First-principles data

1. (2,4-dimethylpentadienyl)(ethylcyclopentadienyl)ruthenium adsorbed on amorphous SiO2 with 2.1 OSiMe3 and 2.1 OH per nm², molecular adsorbate, areal density 0.69 nm⁻²: HSE06-D3//r2SCAN+rVV10 (remark: not checked against measurements; distant slab atoms move, so it may depend on the cell's size; one small patch, and a learned potential made the glass; the surface is metastable, as it has a lower form) adsorption energy, negative when adsorption is favourable -0.92 eV